Calculated properties

LAK on r²SCAN geometries run on amorphous InGaZnO4, O atom (bonded to 2 In and 1 Ga; to 1 In and 2 Ga without the defect; 2.09 Å from the defect) at an O vacancy (charge +2; the missing O was bonded to 1 In and 2 Ga; nearest metals In at 2.1 Å, Ga at 2.6 Å, Ga at 2.7 Å, Ga at 2.8 Å and Zn at 3.0 Å) (remark: such values missed their lab check; a learned potential made the glass; includes a lasting rearrangement of the glass) finished: ¹⁷O quadrupolar coupling constant C_Q = 5.35 MHz
rev-vdW-DF2//r²SCAN+rVV10 run on CHF3/wurtzite ZnO(10-10) adsorption system, fluorinated surface with 11.9 fluorine atoms/nm², associative (non-dissociative) adsorption at 0.75 nm⁻² (remark: not checked against measurements; the surface is metastable, as it has a lower form) finished: adsorption energy (negative if bound) = -0.24 eV